Calculations on a neutral Hf vacancy (12-fold site) in Hf3Cu6Ga5 [C2/m] (28-atom cell, from the pure elements) with r2SCAN yield a formation enthalpy of 2.89 eV.